transition-state theory with Eckart tunneling on r²SCAN-D4//ωB97X-D3(BJ) gives the gas-phase protolysis MoCp2Cl2 + CH3OH → Mo(CH3O)Cp2Cl + HCl (remark: the same calculation in ωB97M-V missed its lab check on rates) a log10 of the rate constant in cm³ molecule⁻¹ s⁻¹ (100 °C, high-pressure limit) of -27.5, a log10 of the rate constant in cm³ molecule⁻¹ s⁻¹ (200 °C, high-pressure limit) of -24.8, a log10 of the rate constant in cm³ molecule⁻¹ s⁻¹ (300 °C, high-pressure limit) of -23.1 and a log10 of the rate constant in cm³ molecule⁻¹ s⁻¹ (400 °C, high-pressure limit) of -21.9.